Simulation summary

Compound  System  Method  Remark  Stable charge across the gap of InAs [e]
interstitial H near the HfO2/In-terminated InAs(001) interface  1.8 Å into the InAs from interface 1, the upper cation-terminated (001) face of InAs against HfO2, bonded to 1 O at charge +1, bonded to 1 In at charge -1  HSE06  one site in one model; shallow levels aren't counted; its depth differs with its charge  1